Computed values

Pt$_4$CuSn in C2/m; r2SCAN meta-GGA; interband contribution to ε$_2$ at 3 eV: 9.6; interband contribution to ε$_2$ at 5 eV: 7.0
Ti6Ni2N in C2/m; r2SCAN meta-GGA; interband contribution to ε$_2$ at 0.5 eV: 64; interband contribution to ε$_2$ at 0.75 eV: 52; interband contribution to ε$_2$ at 1 eV: 43; interband contribution to ε$_2$ at 1.25 eV: 38; interband contribution to ε$_2$ at 1.5 eV: 31; interband contribution to ε$_2$ at 2 eV: 21